Computed values

the gas-phase dissociation Nb(tBu)F4⁺ → Nb(tBu)F3⁺ + F by ωB97M-V//ωB97X-D3(BJ) (remark: not checked against measurements; the ion is at best metastable) => dissociation energy at 0 K 3.59 eV